Calculated properties

OFR2 predicts that Zr2CoAs4 in P-4m2 has a volume of 17.7 Å³/atom.
PET-OMat-S (machine-learned potential) gives SrCaNi2C2 in Fmmm a volume of 17.1 Å³/atom.
r2SCAN predicts that MgSc$_{2}$Ga in Fm-3m, no. 225 has a volume of 20.2 Å³/atom.
PBEsol predicts that Li$_{3}$LaAs$_{2}$ in P-3m1, no. 164 has a volume of 18.6 Å³/atom.
PET-MAD-S 1.6 (machine-learned potential) gives Nb$_{6}$Cd$_{3}$Ag in Amm2, no. 38 a volume of 18.7 Å³/atom.
HSE06 predicts that SrLaAgGe in F-43m, no. 216 has a volume of 27.9 Å³/atom.
PBE0+SOC gives Ga$_{5}$N$_{2}$As$_{3}$ in R3m, no. 160 (under 6 GPa pressure) a volume of 17.0 Å³/atom.
rSCAN gives Hf2VIn in P4/mmm a volume of 19.6 Å³/atom.